DFT results

| Compound | Symmetry | Method | Remark | Result |
|---|---|---|---|---|
| Ti2NbMg | P4/mmm, no. 123 | PBEsol | - | elastic Debye temperature 326.7 K |
| Sr6HfO8 | Fm-3m, no. 225 | r2SCAN | - | electron effective mass 0.50 m_e |
| In3Al2P4Sb | Imm2 | PET-OMAD-S (machine-learned potential) | - | lowest optical phonon at the zone centre (negative if imaginary) 44.25 cm⁻¹; mean lattice thermal conductivity at 300 K 14.67 W/(m K); mean lattice thermal conductivity at 300 K with a single isotope of each element 14.72 W/(m K) |
| PdRhCo3 | Cmmm, no. 65 | PBEsol | - | energy of mixing from Rh2Co3 and Pd2Co3 in the I4/mmm structure 32.20 meV/atom; Poisson's ratio (Hill average) 0.299; longitudinal speed of sound in a polycrystal 5.934 km/s; transverse speed of sound in a polycrystal 3.176 km/s; elastic Debye temperature 461.0 K |
| MgZnPb2Br8 | C2/m, no. 12 | HSE06+D3(BJ) | without LO-TO splitting | highest zone-center phonon 231 cm-1 |
| Y4SnGe3 | Cm | MACE-MPA-0 (machine-learned potential) | - | transverse speed of sound in a polycrystal 2.844 km/s; elastic Debye temperature 324.3 K |
| WRu2VC4 | Pmm2, no. 25 | PBEsol | - | bulk modulus 371 GPa |
| Cu5Ge | R32, no. 155 | SOGGA | - | density of states within about 0.2 eV of the Fermi level 0.279 states/eV per atom |